Simulation summary

aqueous oxidation of the Si-B bond of Si(OH)3-BH3⁻ (a cluster model of boron-doped silicon) by HO2⁻, microsolvated by 3 additional H2O, etchant at 1 M, multistep oxidative route, not the lowest identified | ωB97M-V/SMD//B3LYP-D4 (remark: this method missed its lab check; continuum solvation is poor at so high a charge) | overall free-energy barrier ΔG‡ (25 °C, largest climb from the reactants or any earlier minimum): 94.3 kJ mol⁻¹
breaking of the silicon-silicon bond in Si(SiH₃)₂(OH)-SiH₃ (a molecular model of silicon) by the OH⁻ ion in water, 1 M etchant, no further explicit water, associative path | DLPNO-CCSD(T)/CBS//B3LYP-D4 plus ωB97M-V/SMD solvation (remark: this method missed its lab check; with so few waters the barrier may be far off) | overall free-energy barrier ΔG‡ (25 °C, largest climb from the reactants or any earlier minimum): 66.3 kJ mol⁻¹ | common logarithm of the transition-state theory (TST) rate per bond per second in 1 molar etchant at 25 °C: 1.2
Cl-doped amorphous In-Zn-O (one Cl_O, In:Zn = 1:2), O position with first-shell Zn at 1.96, 2.03 Å and In at 2.06, 2.46 Å in the undefected host, EF at the CB minimum, (1/2)Cl₂ and (1/2)O₂ as energy references | r²SCAN (remark: a learned potential made the glass; not checked against measurements; one site in one model; includes a lasting rearrangement of the glass) | ΔEf (charge +1): 0.63 eV
the aqueous equilibrium [Au(C2H3N3)(H2O)]⁺ ⇌ [Au(C2H3N3)(OH)] + H⁺, ligand, in any protonation state: 1,2,4-triazole | ωB97M-V/SMD//B3LYP-D4 with 12 explicit outer waters plus a DLPNO-CCSD(T) correction found without them (remark: the same calculation in ωB97M-V/SMD missed its lab check; the method's mean absolute error on like measurements is 1.9 log units) | −log₁₀ Ka (T = 25 °C): 3.8
amorphous ZrF₄ model, reaction Zr(hfac)2* + F* + Hhfac(g) → Zr(hfac)3* + HF(g) at a top Zr atom (originally bonded to 6 F), simulation cell with a 1.39 nm² cross-section parallel to the surface | ωB97M-V//r2SCAN+rVV10 (remark: not checked against measurements; a state may be metastable; crowded by its periodic images; one site of one small amorphous model) | reaction energy for uptake of the ligand: 0.45 eV
amorphous oxide of Ga and Zn in the atomic ratio 1:2, O atom (neighbours Ga at 1.88 Å (which has 4 O), Zn at 1.90 Å (3 O), Zn at 1.94 Å (4 O), Zn at 2.31 Å (5 O); 2.48 Å from the defect) at an O vacancy holding one H (charge +1; as H on metal; the missing O was bonded to 1 Ga and 2 Zn; nearest metals Ga at 1.7 Å, Zn at 2.0 Å, Zn at 2.1 Å, Ga at 3.0 Å and Zn at 3.4 Å) | LAK ΔSCF on r2SCAN geometries (remark: not checked against measurements; a learned potential made the glass; without the cell's charged background, about 0.2 eV higher per unit of positive charge) | ΔEB(O 1s) with respect to the pristine-film O average: 0.29 eV
acid hydrolysis of the Si–Br bond in Si(SiH₃)₃–Br (a cluster model of halogen-etched silicon) by H₃O⁺ in aqueous solution, 1 additional explicit water molecule(s), etchant 1 mol/L, associative pathway | LC-ωPBE-D3(BJ)/SMD//B3LYP-D4 (remark: this method missed its lab check; with so few waters the separated reactants lie too high, so the etchant seems too reactive) | ΔGRC relative to isolated reactants (T = 25 °C): 37.6 kJ mol⁻¹ | Gibbs free energy of the intermediate (adduct) relative to the separated reactants at 25 °C: 83.3 kJ mol⁻¹ | relative Gibbs energy of the post-reaction complex (25 °C, separated reactants as zero): 84.1 kJ mol⁻¹
sinoite (N₂OSi₂), C-C pair (CN–CN), charge +2, atom: C with 1 C at 1.42 Å and 3 Si at 1.88 to 1.94 Å, part of the defect | r2SCAN ΔSCF (remark: such values missed their lab check; less sure, as charge may have moved towards the hole) | C 1s core-level binding energy shift relative to substitutional C on the N site in charge state -1: 5.35 eV | final-state screening term in ΔEB(C 1s) relative to C_N(q = -1): -0.34 eV
the transition state of the gas-phase ligand exchange NbCp(CO)4 + AlH3 → NbH(CO)4 + AlH2Cp, singlet path, step 1 of 2 | ωB97X-D3(BJ) | magnitude of the imaginary wavenumber: 154 cm⁻¹ | Nb–Al distance for the extra bond between the two reactants: 3.01 angstrom | Nb–Al Mayer BO (additional inter-reactant bond): 0.18 | Hirshfeld partial charge summed over the first reactant's atoms: 0.18 e
the aqueous cleavage of the Sn-O bond of Sn(OH)3-OZn(OH)(H2O)2 (a cluster model of an oxide of In, Ga, Zn or Sn, such as IGZO or ITO) by acid hydrolysis with H3O⁺, 3 further explicit waters, etchant at 1 mol/L, hydrolysis | r2SCAN-D4/SMD//B3LYP-D4 (remark: this method missed its lab check; the metal has fewer neighbors than in many solids, so may react far more easily than its film; the metal may hold too few waters; ωB97M-V's barriers on metals are below measured ones; forms with a further bridge, which can be much lower, were left out) | overall free-energy barrier ΔG‡ (25 °C, largest climb from the reactants or any earlier minimum): 42.5 kJ mol⁻¹ | common logarithm of the transition-state theory (TST) rate per bond per second in 1 molar etchant at 25 °C: 5.3
single B adatom on monolayer h-BN | transition-state theory on HSE06//r2SCAN+rVV10 with r2SCAN+rVV10's prefactor (remark: the same calculation in r2SCAN+rVV10 missed its lab check on barriers) | single-path hopping rate in the most favorable direction at 25 °C: 8e+07 s⁻¹ | single-path hopping rate in the most favorable direction at 100 °C: 9e+08 s⁻¹ | single-path hopping rate in the most favorable direction at 250 °C: 1.5e+10 s⁻¹ | single-path hopping rate in the most favorable direction at 400 °C: 7e+10 s⁻¹
a single Co adatom on Ta(110) with Mn in a quarter of its top layer | transition-state theory on RPBE with PBEsol's prefactor (remark: not checked against measurements; a lower route may have been missed; a lower site may have been missed; the adatom is partly embedded, or the surface buckles under it; functionals disagree on its spin; the clean slab's structure differs between functionals; the added element's arrangement is assumed) | single-path hopping rate in the most favorable direction at 25 °C: 2.4 s⁻¹ | single-path hopping rate in the most favorable direction at 100 °C: 720 s⁻¹ | single-path hopping rate in the most favorable direction at 250 °C: 490000 s⁻¹ | single-path hopping rate in the most favorable direction at 400 °C: 1.8e+07 s⁻¹
ScAl7N8 [Cm, no. 8], substitutional bismuth impurity at the aluminum site, chemically ordered alloy, 2a site, 4 N neighbors, mean bond length 1.91 Å, elemental reservoirs | rev-vdW-DF2 with HSE06 band edges (remark: not checked against measurements) | E_form (EF at midgap): 6.47 eV | defect charge state q (EF at midgap): 0.00 e
HfO₂ [#29], N-Al pair (NO–AlHf), charge +1, spin 1/2, on the O site with 3 Hf at a mean 2.10 Å, about C1 symmetry, nucleus: Hf with 7 O at 2.05 to 2.27 Å, 3.06 Å from the atom with the most spin | PBEsol on HSE06 geometries (remark: the electron may be partly the host's own; the isotropic part lacks core polarization) | isotropic component of the ¹⁷⁷Hf hyperfine tensor: 32.1 MHz | axial part (A∥ − A_iso)/2 of the ¹⁷⁷Hf hyperfine tensor: 2.81 MHz
sapphire (Al₂O₃), Zn-N pair (ZnAl–NO), charge -1, spin 1/2, about C1 symmetry, nucleus: O with 4 Al at 1.85 to 1.99 Å, 2.63 Å from the atom with the most spin | PBEsol on HSE06 geometries | ¹⁷O isotropic hyperfine coupling constant: -9.74 MHz | anisotropic part b of the ¹⁷O hyperfine interaction (A∥ = a_iso + 2b): -7.45 MHz | eQV_zz/h at the ¹⁷O nucleus: 2.00 MHz | net spin within the atom's Voronoi cell: 0.045 electrons
amorphous In-Ga-Zn-O (In:Ga:Zn = 2:1:1), O atom (bonded to 2 In, 1 Ga and 1 Zn at 2.00 to 2.23 Å), sample 8, generated by quenching, no defect introduced | r2SCAN with semicore states (remark: such values missed their lab check; a learned potential made the glass) | nuclear quadrupole coupling constant C_Q of ¹⁷O: -2.14 MHz
NO-on-Se defect in unsupported monolayer InSe | HSE06 (remark: the defect holds the carrier little better than the perfect sheet does; such values missed their lab check) | (+/2+) defect level above the top of the valence band: -0.71 eV | (+/2+) defect level below the bottom of the conduction band: 2.97 eV | charge-state transition energy E(+2/+1) on the absolute vacuum scale: -7.14 eV
GaInO₄Zn [#10], F-Al pair (Fᵢ–Al_Ga), ordered cations, spin moment of 3 μB in the +2 charge state and 2 μB in the +1 charge state | HSE06 (remark: the same atoms are lower as another defect) | (+/2+) defect level above the top of the valence band: 0.06 eV | (+/2+) defect level below the bottom of the conduction band: 2.96 eV
8-formula-unit BaTiO₃ perovskite supercell with 1 Sc substituted for Ti and 1 F for O, lowest-energy ordering found, stress-free Cm structure, pseudocubic setting with a ≤ b ≤ c, clamped single-domain response at 0 K | r2SCAN+rVV10 with PBEsol's Born charges and ε∞ (remark: this method missed its lab check; the cell is polar, so this may be a frozen ferroelectric's response) | smallest principal static dielectric constant εs,min: 24.7 | intermediate principal value of the static permittivity tensor: 47.2 | largest principal static dielectric constant: 57.9
rhombohedral AlLaO₃ [#167], Mn-on-Al substitution (MnAl), using elemental reference phases for the atomic chemical potentials | r2SCAN with HSE06 band edges (remark: not checked against measurements) | E_form (EF at midgap): 2.98 eV | defect charge state q (EF at midgap): 1 e
zircon-type O₄SiZr, Ru-on-Zr substitution (RuZr) | DD-RSH-CAM | nearest-neighbor Ru-O distance (charge state -1): 2.20 angstrom | off-center displacement of Ru (charge state -1): 0.00 angstrom | nearest-neighbor Ru-O distance (charge state -2): 2.26 angstrom | off-center displacement of Ru (charge state -2): 0.00 angstrom | nearest-neighbor Ru-O distance (charge state -4): 2.11 angstrom | off-center displacement of Ru (charge state -4): 0.74 angstrom
amorphous Ta2O5 with 4.7 OH per nm², N atom (in C4H12N2Ti; bonded to 2 C and Ti; one of 2 alike) of the adsorbed product of the step O-H* + O-Ti(NMe2)3* → (O)2Ti(NMe2)2* + HNMe2 (earlier: Ti(NMe2)4 binds at O-H and loses NMe2 as HNMe2), coverage 0.79 per nm² | PBEsol ΔSCF on r2SCAN+rVV10 geometries (remark: its lab check passed, but had no case like this; one small patch, and a learned potential made the glass; the surface is metastable, as it has a lower form; the product may have lower forms) | N 1s binding energy (referenced to the vacuum level of the adsorbate-free surface, calibrated to one measured line): 402.47 eV
Al(CH₃)₃ on Mo(321) with 10.8 preadsorbed F atoms per nm², 1.11 nm² of surface per periodic cell | rev-vdW-DF2 (remark: this method missed its lab check on clean surfaces; a pose with a barely broken bond is lower; an adsorbed state may be short-lived; it may split as it lands) | surface binding energy of the adsorbate, Eb (negative if bound): -0.59 eV
bare tetragonal SrTiO3(001), TiO2-ended, ordered monolayer of the thiol C10H5F17S (R-SH → RS* + H*, R = 1H,1H,2H,2H-perfluorodecyl, H* on a surface anion) | rev-vdW-DF2 (remark: this kind of calculation missed its lab check) | coverage Γ of lowest E per molecule (tested at 1.65, 2.2 and 3.3): 1.65 molecules/nm²